{"formula": "amorphous ternary oxide containing gallium and zinc in a mole ratio of 1 to 2", "case": "Zn atom (bonded to 4 O at 1.95 to 2.18 Å), defect-free, quenched sample 4", "xc": "HSE06 on r²SCAN geometries", "remark": "such values missed their lab check; a learned potential made the glass", "⁶⁷Zn NQCC (C_Q) [MHz]": 20.3}
{"formula": "amorphous ternary oxide containing indium and zinc in a mole ratio of 1 to 3", "case": "Zn atom (bonded to 4 O; 3.73 Å from the defect) at an O vacancy holding one H (charge -1; as H on metal; the missing O was bonded to 1 In and 3 Zn; nearest metals Zn at 1.9 Å, Zn at 2.1 Å, Zn at 2.1 Å, In at 2.2 Å and Zn at 3.1 Å)", "xc": "HSE06 on r²SCAN geometries", "remark": "such values missed their lab check; a learned potential made the glass; it may ionize in a larger cell; metals trap two of the electrons, and in HSE06 such forms are almost never as stable as charge +1", "⁶⁷Zn NQCC (C_Q) [MHz]": 19.2}
{"formula": "amorphous Ga-Zn oxide (Ga:Zn = 2:1)", "case": "Zn atom (bonded to 4 O; 2.99 Å from the defect) at an O vacancy (charge +2; the missing O was bonded to 2 Ga and 1 Zn; nearest metals Zn at 1.8 Å, Ga at 2.1 Å, Ga at 2.6 Å, Zn at 3.0 Å and Ga at 3.3 Å)", "xc": "LAK on r²SCAN geometries", "remark": "such values missed their lab check; a learned potential made the glass; the sign means little, as η is near 1", "⁶⁷Zn NQCC (C_Q) [MHz]": 20.4}
{"formula": "amorphous ternary oxide containing indium and zinc in a mole ratio of 2 to 1", "case": "Zn atom (bonded to 4 O; 3.97 Å from the defect) at an O vacancy holding one H (charge +1; as H on metal; the missing O was bonded to 3 In; nearest metals In at 2.0 Å, In at 2.3 Å, In at 2.4 Å, In at 3.1 Å and In at 3.2 Å)", "xc": "LAK on r²SCAN geometries", "remark": "such values missed their lab check; a learned potential made the glass; the structure isn't a minimum in HSE06", "⁶⁷Zn NQCC (C_Q) [MHz]": -12.1}
{"formula": "low-density a-InGaZnO4 model with ρ = 5.24 g·cm⁻³", "case": "Zn atom (bonded to 4 O; 3.40 Å from the defect) at interstitial H (charge +1; as a hydroxyl; nearest metals Ga at 2.4 Å, In at 2.6 Å, Zn at 2.7 Å, Ga at 2.9 Å and Zn at 3.4 Å)", "xc": "HSE06 on r²SCAN geometries", "remark": "such values missed their lab check; a learned potential made the glass", "⁶⁷Zn NQCC (C_Q) [MHz]": 19.9}